First-principles data

| crystal | space group | method | remark | result |
|---|---|---|---|---|
| HfSnGe2O8 | Cmmm | mBJ | - | calculated direct gap E<sub>g</sub>,dir 3.674 eV |
| SnPb<sub>2</sub>SiO<sub>8</sub> | C2/m, No. 12 | MS-PBEl | doubtful: it includes the strain energy of another functional's geometry | E<sub>form</sub> -1.27 eV atom⁻¹ |